Calculated properties

the study of doping limits (r2SCAN+rVV10, against HSE06's band edges) predicts that AgGa5S8 in P-4 has a p-type doping limit above the valence-band top of 0.85 eV, a n-type doping limit below the conduction-band bottom of 0.63 eV and a lower doping limit of 0.63 eV.

the study of doping limits (r2SCAN+rVV10, against HSE06's band edges) gives molybdenum sulfoselenide in Cm a p-type doping limit above the valence-band top of -1.35 eV and a n-type doping limit below the conduction-band bottom of -0.78 eV.

the study of doping limits (r2SCAN+rVV10, against HSE06's band edges) predicts that Ca3MgSe4 in Cmmm has a p-type doping limit above the valence-band top of -0.30 eV, a n-type doping limit below the conduction-band bottom of 0.15 eV and a higher doping limit of 0.15 eV.

the study of doping limits (r2SCAN, against HSE06's band edges) gives Zn2PtO4 in P4122 a p-type doping limit above the valence-band top of 0.99 eV, a n-type doping limit below the conduction-band bottom of 1.12 eV and a lower doping limit of 0.99 eV.